rev-vdW-DF2//r2SCAN+rVV10 gives the reaction Ru(tmm)(CO)3 → Ru(tmm)(CO)2* + CO* (Ru(tmm)(CO)3 = tricarbonyl(trimethylenemethane)ruthenium) on Ru(0001), with a quarter layer of O in hcp hollows (2×2) (1.01 nm² cell) (remark: not checked against measurements) a final-state energy with products adsorbed, relative to reactants at infinite separation of -2.88 eV.